With r²SCAN+rVV10 with HSE06 band edges, we obtain for R-3m NaTlO2(10-11) on P-1 CaGe2O5(100) a VBO (NaTlO2 relative to CaGe2O5) of 1.26 eV and a CBO (NaTlO2 relative to CaGe2O5) of -1.59 eV.